Calculated properties

At the DFT-PBEsol level, CsRb3Tl2In2Te4 (space group Pm) shows a longitudinal wave speed cL in a polycrystal of 2.084 km/s, a S-wave velocity of the polycrystalline material of 1.067 km/s and a Debye temperature from elastic wave velocities of 103.1 K.
At the DFT-PBEsol level, Ba₂NiAgAs₂ (space group P6̄m2) shows a longitudinal wave speed cL in a polycrystal of 3.917 km/s, a S-wave velocity of the polycrystalline material of 2.142 km/s and a Debye temperature from elastic wave velocities of 242.9 K.
According to DFT-PBEsol, PdNi2Al (space group P4/mmm) has a longitudinal wave speed cL in a polycrystal of 6.003 km/s, a S-wave velocity of the polycrystalline material of 3.143 km/s and a Debye temperature from elastic wave velocities of 456.2 K.
According to MACE-MPA-0 (machine-learned potential), LaAgGaIn (space group F4̄3m) has a longitudinal wave speed cL in a polycrystal of 3.126 km/s, a S-wave velocity of the polycrystalline material of 1.330 km/s and a Debye temperature from elastic wave velocities of 156.5 K.